DFT results

Compound, Symmetry, Case, Method, Result
KSrCO3F, "P-6m2, No. 187", "+4.5% strain along [0001], no Poisson relaxation", DFT-PBEsol, static permittivity 14.1
InSc2N3, Immm, on the lattice of YSc2N3, mBJ, calculated smallest direct gap 2.519 eV
Y2Se3, "R-3m, No. 166", in the Bi2Se3 lattice, PBE+D3(BJ), lowest optical phonon at the zone centre (negative if imaginary) 54.50 cm⁻¹
LiCuNiO2, Pnma, -, PBE+U, largest spin moment on one atom 1.260 μB
ordered In0.25Ga0.25Al0.5P, "R3m, No. 160", (0001)-plane biaxial strain: -3%, GFN1-xTB (tight binding), "energy relative to the unstrained cell 19.66 meV/atom; mean in-plane stress, positive in tension -4.833 GPa"
CoNiSi4, R-3m, -, DFT-PBEsol, density of states within about 0.4 eV of the Fermi level 0.203 states/eV per atom
1T-HfS2, P-3m1, -, B3LYP, calculated smallest direct gap 3.144 eV
ordered AlP0.2As0.8, "R3m, No. 160", (0001)-plane biaxial strain: +3%, TPSS, calculated band gap 1.42 eV